r²SCAN run on tetragonal Ta6Ni9Pt2CuCd2 (P4mm) finished: shear modulus = 49 GPa, Young's modulus = 133 GPa
r²SCAN run on Zn2Ge3O8 (Pmn21) finished: formation energy = -1.72 eV per atom